Simulation summary

formula  space group  system  theory  remark  result
TaW3Ag  Cm  +2% uniaxial strain along [001]  PBEsol  doubtful: the average over energy may be far from the value at the Fermi level itself, and can even change the other way  electronic DOS in a window of about ±0.2 eV centered on the Fermi energy 0.640 states/eV per atom
ZnRuPBi  R3m  -  PBE  -  electronic DOS in a window of about ±0.2 eV centered on the Fermi energy 0.532 states/eV per atom; Fermi-surface average of vF 5.802 10⁵ m/s
Na4SrCS  P-6m2  -  PBEsol  -  electronic DOS in a window of about ±0.2 eV centered on the Fermi energy 0.189 states/eV per atom
TiTaCoAl3  Amm2  +2.25% biaxial strain in the (010) plane, other dimensions held  r2SCAN  -  electronic DOS in a window of about ±0.2 eV centered on the Fermi energy 0.431 states/eV per atom; strain energy 14.07 meV/atom; avg. in-plane stress (+ = tension) 6.711 GPa
MoSb  P6_3/mmc  -  r2SCAN  -  electronic DOS in a window of about ±0.2 eV centered on the Fermi energy 0.665 states/eV per atom; Fermi-surface average of vF 3.905 10⁵ m/s
Ni2PAs  P-6m2  +3% biaxial strain in the (0001) plane, other dimensions held  PBEsol  -  electronic DOS in a window of about ±0.2 eV centered on the Fermi energy 0.604 states/eV per atom; strain energy 25.88 meV/atom; avg. in-plane stress (+ = tension) 9.912 GPa
hafnium ditelluride  P-3m1  -  PBE+D3(BJ)  -  electronic DOS in a window of about ±0.2 eV centered on the Fermi energy 0.297 states/eV per atom; Fermi-surface average of vF 5.122 10⁵ m/s; modulus of rigidity (Hill average) 25.67 GPa; polycrystalline Young's modulus (Hill) 60.98 GPa; single-crystal elastic constant C11 78.75 GPa; single-crystal elastic constant C12 13.99 GPa
L12 YPt3  -  -  PBEsol  -  electronic DOS in a window of about ±0.2 eV centered on the Fermi energy 0.665 states/eV per atom; Fermi-surface average of vF 4.134 10⁵ m/s; intraband plasma frequency ωp (isotropic average) 5.007 eV; ⟨ρλ⟩ (orientational average) 9.988 10⁻¹⁶ Ω m²